crystal  symmetry  system  functional  remark  result
rock-salt MnO  Fm-3m  -  DFT (PBEsol)  not the ground state  magnetization M 2.26 μ_B/atom
Sn$_3$Si$_4$Ge  Cm  -  DFT (PBE)  -  density of states within about 0.4 eV of the Fermi energy 0.191 states/eV per atom; mixing energy relative to Sn$_3$Ge$_5$ and Sn$_3$Si$_5$ in the Cm structure 3.129 meV/atom
Ge$_2$SiN$_4$  I-42d  -  DFT (PBEsol)  -  lattice parameter a 6.734 Å; unit-cell edge length c 6.617 Å
MgSn  Pmmn  -  DFT-LDA  -  E$_f$ -0.12 eV per atom
Cd$_2$TiSnO$_6$  R3  -  mBJ  -  m$_h$* (harmonic average over directions) 1.633 mₑ
Mo$_3$WS$_5$Se$_3$  P3m1  neutral vacant Se site (site 2 of 3), cell size N$_{atoms}$ = 36  PBE+D3(BJ)  -  mean radial displacement of the defect's first coordination shell (positive outward) -0.029 Å; maximum atomic displacement in the host lattice 0.036 Å
MgZnSn$_2$O$_6$  R3  Ga incorporated on the Zn sublattice, sublattice concentration 1/4  PET-OMat-S (machine-learned potential)  -  substitutional energy -0.20 eV
MoGeSi  I4mm  (100) slab, 8.2 Å thick film  DFT (PBE)  -  nearest-neighbor distance averaged over all atoms 2.598 Å; slab thickness d between the centres of the outermost atoms 6.681 Å; shortest interatomic distance d$_{min}$ 2.531 Å